Computed values

BiLi₅S₄ [P2/m, #10]; r²SCAN+D4; incompressibility 47 GPa
BeNi₃Sc₂ [R3̄m, #166]; r²SCAN; incompressibility 139 GPa
CuGaHg₂S₄ [I4̄2m, #121]; r²SCAN+rVV10; incompressibility 73 GPa
CuSb₂Y [P4/nmm, #129]; r²SCAN+rVV10; incompressibility 79 GPa
Co₂Fe₈Si [C2/m, #12]; r²SCAN; incompressibility 181 GPa
Cu₂Mg₃Pt [P3̄m1, #164]; r²SCAN; incompressibility 94 GPa
C₃MoTi₃ [Cmcm, #63]; r²SCAN; incompressibility 246 GPa
In₂La₄O [I4/mmm, #139]; PBEsol; incompressibility 57 GPa
Ba₂Mg₃Si₄ [C2/m, #12]; r²SCAN; incompressibility 53 GPa
Co₂MgNi₂Y [Imm2, #44]; r²SCAN; incompressibility 122 GPa
CMgY₃ [Pm3̄m, #221]; r²SCAN; incompressibility 70 GPa
CuO₈P₂Sr₂ [C2/m, #12]; r²SCAN+U; incompressibility 74 GPa
Ga4C3 [R-3m]; r²SCAN; incompressibility 149 GPa
CHf₃Zn₃ [Fd3̄m, #227]; r²SCAN; incompressibility 145 GPa
DySiO [R-3m]; r²SCAN+rVV10; incompressibility 120 GPa
HfMgN₂ [R3̄m, #166]; r²SCAN+rVV10; incompressibility 200 GPa